Simulation summary

- monoclinic HfPbRb2S4 (No. 15): r2SCAN+rVV10 principal EFG component Vzz at the Hf site 2.65 ×10²¹ V/m², Hf-site field-gradient asymmetry parameter 0.22, magnitude of the Hf quadrupole coupling constant 216 MHz, Hf NQR frequency ν_NQR (highest line) 46.1 MHz
- orthorhombic PdV3 (No. 65): r2SCAN principal EFG component Vzz at the Pd site -5.95 ×10²¹ V/m², Pd-site field-gradient asymmetry parameter 0.34, magnitude of the Pd quadrupole coupling constant 95.0 MHz, Pd NQR frequency ν_NQR (highest line) 27.9 MHz